Calculated properties

When wurtzite AlN with Si on 8.33% of the cation sites and C on 8.33% of the anion sites (stress-free, one quasi-random Al44Si4C4N44 cell) is calculated with r²SCAN+rVV10, the calculated density is 3.274 g cm⁻³, the effective polar phonon frequency perpendicular to c is 683 cm-1 and the effective frequency of polar phonons polarized along c is 620 cm-1.

When Nb-doped Mo(110) (one substitutional dopant, site 2.1 Å below the surface) is calculated with RPBE on rescaled rev-vdW-DF2 geometries (remark: the same calculation in rev-vdW-DF2 missed its lab check on pure metals), the formation energy of substitutional Nb on the Mo site (referenced to the elemental solids) is -0.37 eV and the solute segregation energy (zero at the corresponding site 4.4 Å deep, negative where this site is more stable) is 0.02 eV.

We ran LAK on r²SCAN geometries on an O atom (neighbours Ga at 1.82 Å (which has 3 O), Ga at 1.84 Å (4 O), Zn at 1.99 Å (4 O); 3.09 Å from the defect) at an O vacancy (charge +1; the missing O was bonded to 1 In, 1 Ga and 2 Zn; nearest metals Ga at 1.9 Å, Zn at 2.0 Å, In at 2.5 Å, Zn at 2.6 Å and Zn at 3.3 Å) in glassy InGaZnO$_{4}$ (remark: a learned potential made the glass; it may ionize in a larger cell; this form is never the stable one in HSE06) and found that its atomic s spin population ρ$_{s}$ in the PAW sphere is 0.004 electrons and its p-orbital spin population in the atom's PAW sphere is 0.035 electrons.

When a free-standing 1.71 nm thick (0001) film of Ru [P63/mmc] (8 atomic layers, with 7.9 N atoms/nm² adsorbed in an ordered layer on the top face) is calculated with r²SCAN, the adsorption height of N relative to the highest film atom is 1.05 Å and the d$_{min}$(N_ads–Ru) is 1.89 Å.

We ran RPBE//r²SCAN+rVV10 on the reaction Si-H* + HfCl4 → Si-HfCl3* + HCl (ligand exchange on a hydrogen-ended surface) on 4H-SiC(0001), with one H on each top Si atom (slab model with a 0.98 nm² lateral cell) (remark: not checked against measurements; on the hexagonally stacked one of this polytype's two terraces) and found that its precursor-state adsorption energy before reaction (negative = bound) is 0.17 eV, its reaction energy ΔE, separated reactants → separated products is 2.68 eV, its E$_{rxn}$ with the gaseous product still adsorbed, relative to the separated reactants is 2.74 eV and its desorption energy of the gaseous product is -0.06 eV.

When a C atom (bonded to 2 H and 2 C; one of 2 alike) of intact adsorbed Ru(EtCp)2 on bare monoclinic ZrO2(-111) (coverage 0.75 per nm²) is calculated with r²SCAN ΔSCF on r²SCAN+rVV10 geometries (remark: its lab check passed, but had no case like this), the C 1s XPS peak position on a binding-energy scale zeroed at the adsorbate-free surface's vacuum level and calibrated with one measured line is 290.48 eV.

We ran a collision-limit estimate on PBE0-D3(BJ) on the gas-phase reaction Se(iBu)2 → Se(iBu) + iBu (remark: not checked against measurements) and found that its upper limit of log10 k∞ (k∞ in s⁻¹) at 200 °C is -8.6, its upper limit of log10 k∞ (k∞ in s⁻¹) at 300 °C is -3.5 and its upper limit of log10 k∞ (k∞ in s⁻¹) at 400 °C is 0.2.

When antipolar orthorhombic (Pbca) Hf$_{0.5}$Zr$_{0.5}$O$_{2}$ doped with 3.12 cat.% Ca, charge-compensated by oxygen vacancies on 1.56% of the O sites (epitaxially strained to the (111) plane of the polar phase at +3% biaxial strain, in its own lowest-energy orientation, single Zr$_{16}$Hf$_{15}$CaO$_{63}$ SQS) is calculated with r²SCAN+rVV10, the crystal volume per cation-sublattice site is 34.78 Å^3 and the mean of the two in-plane normal stresses (positive in tension) is 10.4 GPa.